First-principles data

crystal, case, method, average Al-N bond length to the surface before the kick [Å], atoms-in-molecules (AIM) charge on the kicked Al before the impulse [e], pre-recoil average Bader net charge of the nitrogen atoms bonded to it [e]
bare AlN(10-10) surface, "recoil ejection of Al from the surface, kick 25° from the outward normal at a random open azimuth to the Al atom, which has 3 Al-N bonds to the surface and lies 0.21 Å below the highest atom, 0.93 nm² cell at 0 K", DFT (r2SCAN), 1.81, 2.32, -2.37